| Formula | Symmetry | Case | Functional | Remark | Result |
|---|---|---|---|---|---|
| CuPt-type GaInAs₂ | - | - | PBEsol+D3 | - | lowest zone-center optical phonon frequency (negative if imaginary) 44.32 cm-1 |
| Cu3 Li1 O2 | R3̄m | - | PBEsol | - | Hill-averaged shear modulus G_H 8.62 GPa; Hill Young's modulus E_H 25.12 GPa; elastic constant C11 109.8 GPa; elastic constant C12 97.70 GPa; elastic constant C13 83.59 GPa |
| Mn1 Ni1 O6 Ti2 | R3 | - | PBE | - | cell parameter a 5.096 Å; c-axis lattice parameter 14.08 Å; crystallographic density D_x 4.804 g/cm3; average nearest-neighbor distance ⟨d_NN⟩ 1.924 Å; shortest Ni–X distance (X in the first shell) 2.074 Å; longest Ni–neighbour distance in the first coordination sphere 2.121 Å |
| titanium dibromide | P3̄m1 | - | LDA | - | electronic density of states near the Fermi level (within about 0.2 eV) 0.744 states/eV per atom; Fermi velocity averaged over the Fermi surface 2.630 10⁵ m/s; maximum local spin moment 0.000 μB |
| trinickel aluminide | Fm3̄m | pressure: 12 GPa | MACE-MPA-0 (machine-learned potential) | - | cell volume per atom 11 Å³ per atom |
| Co3 Ni1 Si8 | I4/mmm | (001) biaxial strain, ε = -1% | PBE | - | cell parameter a 5.333 Å; c-axis lattice parameter 10.87 Å; crystallographic density D_x 4.944 g/cm3; average nearest-neighbor distance ⟨d_NN⟩ 2.319 Å; shortest Co–X distance (X in the first shell) 2.317 Å; longest Co–neighbour distance in the first coordination sphere 2.320 Å |
| Br3 Cl3 Ti2 | - | atomically thin sheet, in-plane strain: +2%, biaxial | HSE06 | - | magnetic moment per atom 0.2 μB per atom |
| InGa2AlS6 | Cm | - | PBE | doubtful | harmonic mean of the directional hole effective masses 1.076 m0 |
| Hf2 N3 V1 | P3̄m1 | - | TPSS | doubtful | electronic density of states near the Fermi level (within about 0.2 eV) 0.488 states/eV per atom |
| As3 I1 Zn2 | C2/c | - | PBEsol+D3 | - | computed E_gap 0.9 eV |
| AlN | F-43m | +2% biaxial strain in the (111) plane | MEAM (force field) | - | strain energy per atom 9.327 meV/atom; average in-plane stress (tensile positive) 6.975 GPa |
| Ge1 Se4 Sr3 | Pm3̄m | - | PET-MAD-S 1.6 (machine-learned potential) | - | Hill-averaged shear modulus G_H 30.74 GPa; Hill Young's modulus E_H 76.04 GPa; elastic constant C11 113.3 GPa; elastic constant C12 15.62 GPa; elastic constant C44 22.34 GPa; ν (Hill average) 0.237 |
| Al2 Ba1 Hf1 O6 | I4̄2m | - | PBE0@PBE | - | computed E_gap 5.9 eV |
| ZrTaSnS6 | P3m1 | at 4 GPa | LDA | - | cell volume per atom 19 Å³ per atom |
| Ga2AlAs3 | P3m1 | - | PBE | - | harmonic mean of the directional hole effective masses 0.093 m0 |
| SrBi2Te4 | - | sheet | PBEsol | - | formation energy -0.6 eV per atom |
| cubic perovskite cesium tin iodide | - | - | PBE+SOC | - | longitudinal wave speed c_L in a polycrystal 2.434 km s⁻¹; polycrystalline shear wave velocity 1.308 km s⁻¹; θ_D from elastic constants 117.9 K |
| C2 Hf1 Si1 | R3m | (0001) biaxial strain, ε = +1.5% | PBE | - | lowest zone-center optical phonon frequency (negative if imaginary) 137.9 cm-1; average high-frequency dielectric constant 11.57; directionally averaged long-wavelength refractive index 3.402 |
| La2 O4 Pt1 | I4/mmm | pressure: 2 GPa | MACE-MPA-0 (machine-learned potential) | - | cell volume per atom 15 Å³ per atom |
| titanium monosilicide | Cmmm | (100) biaxial strain, ε = +2.4% | PET-OMAD-S (machine-learned potential) | - | lowest zone-center optical phonon frequency (negative if imaginary) 142.1 cm-1 |
| 1T'-TaTe2 | C2/m | +2.4% biaxial strain in the (001) plane, other dimensions held | PBE+D3(BJ) | - | electronic density of states near the Fermi level (within about 0.2 eV) 0.405 states/eV per atom; strain energy per atom 10.68 meV/atom; average in-plane stress (tensile positive) 2.591 GPa |
| Au1 In3 | P6₃/mmc | - | SevenNet-l3i5 (machine-learned potential) | doubtful: it includes the strain energy of another functional's geometry | formation energy 0.0 eV per atom |
| CdMgC2S6 | R-3 | +1% biaxial strain in the (0001) plane, other dimensions held | r2SCAN | - | harmonic mean of the directional hole effective masses 1.143 m0; strain energy per atom 1.716 meV/atom; average in-plane stress (tensile positive) 1.494 GPa |
| Ag1 Si1 Zn1 | P6̄m2 | - | PBE | - | crystallographic density D_x 6.521 g/cm3; average nearest-neighbor distance ⟨d_NN⟩ 2.603 Å; cell parameter a 4.304 Å; c-axis lattice parameter 9.586 Å; mean bond length between the Ag site and its 12 nearest neighbours 2.963 Å |